First-principles data

Formula  Space group  System  Functional  Remark  Result
amorphous indium gallium zinc oxide with an atomic ratio of In:Ga:Zn = 2:1:3  -  In atom (bonded to 6 O; to 5 O without the defect; 2.67 Å from the defect) at interstitial H (charge +1; as a hydroxyl; nearest metals Zn at 2.4 Å, In at 2.5 Å, Zn at 2.7 Å, In at 2.7 Å and Ga at 3.0 Å)  r²SCAN  such values missed their lab check, which had only other elements; a learned potential made the glass; includes a lasting rearrangement of the glass  quadrupole coupling C_Q of ¹¹⁵In -265 MHz; field-gradient asymmetry η 0.84
wurtzite zinc(II) oxide  -  substitutional Re impurity at the Zn site (Re_Zn), charge +2, spin 3/2, about Cs symmetry, nucleus: Zn with 4 O at 1.96 to 2.07 Å, 3.47 Å from the atom with the most spin, mean of 2 alike  PBEsol on HSE06 geometries  another electronic state than HSE06's  quadrupole coupling eQVzz/h of ⁶⁷Zn 12.2 MHz; net spin on the atom (in its Voronoi cell) 0.013 electrons
single Ta atom on unsupported 1H-phase MoTe2 monolayer with one substitutional O at an upper-face Te site  -  -  r2SCAN+rVV10  this method missed its lab check  binding energy (at its deepest site, against the free atom, positive if bound) 6.92 eV; energy relative to bulk Ta (at its deepest site) 1.38 eV; energy relative to an adatom on the pristine sheet (at its deepest site) -4.48 eV
freestanding (001)-oriented ZrO2 thin film 6 cation layers thick, cut from the ferroelectric orthorhombic Pca2_1 phase  -  polarization along c, 1×2 surface cell, positive and negative polar surfaces bearing 2 OH⁻ and 2 H⁺ respectively, Be-doped (1 on Zr sites, with 1 O vacancy, per 53 Å² cell), dopants in the surface cation layer on the negative side  LDA on r2SCAN+rVV10 geometries  not checked against measurements  solution energy (taking up wurtzite BeO and giving off monoclinic ZrO2) 0.286 eV per Be
Si(100)-2×1 fully terminated by H–Si–Si–H dimers  -  reaction Si-H* + Ta(OEt)5 → Si-Ta(OEt)4* + EtOH (ligand exchange on a hydrogen-ended surface), 1.18 nm² surface cell  transition-state theory on rev-vdW-DF2//r2SCAN+rVV10  not checked against measurements; crowded by its periodic images; the products lie above the transition state  log10 of the rate constant of crossing the barrier in s⁻¹ (from the adsorbed state, 100 °C) -0.2; log10 of the rate constant of crossing the barrier in s⁻¹ (from the adsorbed state, 200 °C) 2.6; log10 of the rate constant of crossing the barrier in s⁻¹ (from the adsorbed state, 300 °C) 4.4; log10 of the rate constant of crossing the barrier in s⁻¹ (from the adsorbed state, 400 °C) 5.7
initially bare Al(110), then modified (added O: 2.2 per nm²)  -  recoil ejection of AlO from the surface, kick along the outward normal to the group AlO as a whole with ligands that it shared with its neighbours, which has 6 Al-Al, 1 Al-O and 2 O-Al bonds to the surface and whose Al lies 1.29 Å below the highest atom, 0.90 nm² cell at 0 K, one trajectory after a recoil of 8.59 eV, the departing fragment being the kicked atoms with any ligands that hung on them, less any that have broken away  r2SCAN molecular dynamics  -  force pulling the departing fragment back (at 8.66 fs) 4.47 eV/Å; force pulling the departing fragment back (at 17.92 fs) 2.40 eV/Å; force pulling the departing fragment back (at 29.14 fs) 1.31 eV/Å; force pulling the departing fragment back (at 40.02 fs) 2.24 eV/Å; force pulling the departing fragment back (at 53.2 fs) 2.69 eV/Å; force pulling the departing fragment back (at 69.17 fs) 2.10 eV/Å
CoSi2  Fm-3m  randomly placed Rh atoms on Co sites, 12.1 per 100 lattice sites, or 36% of the Co sites  r2SCAN on PBEsol geometries  -  rough share of the projected density of states at the Fermi level (on Co) 52 %; rough share of the projected density of states at the Fermi level (on Si) 25 %; rough share of the projected density of states at the Fermi level (on Rh) 24 %
Ge-Si bond oxidation in an aqueous medium with H2O2 as the oxidizing agent (SiGe represented by a Ge(SiH3)(OH)F-SiH3 cluster)  -  stepwise oxidative pathway, 1 M etchant, 3 added explicit waters  LC-ωPBE-D3(BJ)/SMD//B3LYP-D4  this method missed its lab check; no saddle was found, so a constrained structure stands in for it  Gibbs energy of the first transition state relative to the separated reactants (Si-O forms and 2 H transfers, 25 °C) 80.9 kJ/mol
a bilayer of HfSSe (Se-Hf-S from the bottom) on SnS2 in AbC BaC stacking  -  sites lettered from the bottom, anions in capitals, strained to a common lattice  LDA  not checked against measurements  energy relative to AbC AcB stacking -13.64 meV per unit cell; interlayer spacing between the facing atomic planes 2.841 Å; electrostatic potential step (vacuum above minus below) -2.9 mV; interlayer shear mode of rigid layers 19.2 cm-1; interlayer breathing mode of rigid layers 34.4 cm-1
monoclinic zirconium oxide  P2_1/c, monoclinic  substitutional In impurity at the Zr site (In_Zr), charge 0, spin 1/2, about C1 symmetry, nucleus: O with 3 Zr at 2.10 to 2.17 Å and 1 O at 2.33 Å, 2.33 Å from the atom with the most spin  r2SCAN on HSE06 geometries  a lower, rearranged state exists  quadrupole coupling eQVzz/h of ¹⁷O -4.63 MHz; net spin on the atom (in its Voronoi cell) 0.297 electrons
4H-SiC  P63mc  B on C's site next to Be on Si's site, 4H polytype, charge 0, spin 1/2, on the hexagonal site of Si and the quasi-cubic site of C, about Cs symmetry, nucleus: Si with 4 C at 1.86 to 1.90 Å, 3.68 Å from the atom with the most spin, mean of 2 alike  r2SCAN on HSE06 geometries  this charge is never the stable one; probably depends on the cell's size  net spin on the atom (in its Voronoi cell) 0.001 electrons
α-Al2O3 (0001) (hydroxylated, bridging OH: 15.3 nm⁻²)  -  C atom (in C4H10AlO4; bonded to 3 H and C; one of 2 alike) of the adsorbed product of the step O-AlMe(OiPr)* + O3 → O-AlMe(OCMe2-OOOH)* (earlier: AlMe2(OiPr) monomer binds at O-H and loses Me as CH4), coverage 0.73 × 10¹⁴ cm⁻²  r2SCAN on r2SCAN+rVV10 geometries  the product may have lower forms  Bader charge of C (ground state) 0.01 e; Bader charge of C (with the core hole, counting its charge) -1.10 e; adsorbate's gain of Bader electrons with the core hole (which overstates the charge transfer) 0.07; range of the initial-state C 1s shifts over the like atoms (highest less lowest) 0.26 eV
amorphous SiO2 with 4.1 F per nm²  -  etch step (*O)SiF3 + HF(g) → *OH + SiF4(g) (HF breaking the last Si-O back bond; once the site has reacted with 2 HF), at the Si that starts bonded to F at 1.56, F at 1.57, F at 1.57 and O at 1.60 Å, whose 1.60 Å bond breaks, 1.45 nm² cell  r2SCAN+rVV10  not checked against measurements; one patch of a glass that a learned potential made; one site of one small amorphous model; the surface is metastable, as it has a lower form  adsorption energy before reaction (negative if bound) -0.42 eV; reaction energy (from the separated reactants to the separated products) -0.04 eV; reaction energy (from the separated reactants to the adsorbed products, before desorption) -0.42 eV; desorption energy of the gaseous product 0.38 eV
amorphous Al2O3/amorphous InGaZnO4 heterostructure  -  Zn atom (bonded to 4 O at 1.92 to 2.08 Å; 3.3 Å from the defect's centre; 1.7 Å into the amorphous InGaZnO4 from the interface) at an O vacancy with added 2 H (charge +4; 1.9 Å into the amorphous InGaZnO4 from the interface) in a stack  HSE06 ΔSCF  atoms' shifts narrowly missed their lab check; one small model of the interface; includes a wider rearrangement of the stack; atoms move off their sites; the passivant doesn't stay bonded at the defect  core-level Zn 2p binding-energy shift (relative to the mean line inside the amorphous InGaZnO4 without the defect) 1.03 eV
hydroxylated (111)-oriented slab of bixbyite In2O3 with 3.4 bridged OH groups per nm²  -  N atom (in C8H25HfN4; bonded to H, 2 C and Hf; donating an H bond to O) of reacted Hf(NMe2)4 (turned into C8H25HfN4 (with H from the slab, on In and O)), coverage 0.56 × 10¹⁴ cm⁻²  HSE06 ΔSCF on r2SCAN+rVV10 geometries  not checked against measurements; other products may be lower  core-level N 1s binding-energy shift (relative to N bonded to 2 C and Hf in gaseous Hf(NMe2)4) 0.56 eV
sublimation Os2(C5H4Me)2(CO)4(s) → Os2(C5H4Me)2(CO)4(g)  -  molecular solid, P21/c, 2 f.u. per primitive cell, assumed isostructural with the ruthenium analogue  r2SCAN-D4//rev-vdW-DF2  the same calculation in rev-vdW-DF2 missed its lab check on differences between like compounds  static sublimation energy (no vibrations) 134.6 kJ/mol; sublimation enthalpy at 298 K 129.7 kJ/mol; D4 dispersion part of the static sublimation energy 75.0 kJ/mol